DFT results

WC-type molybdenum monophosphide, sheared by +3.6% between the [11-20] and [0001] axes by optB88-vdW → lowest zone-center optical phonon frequency (negative if imaginary) 353.9 cm-1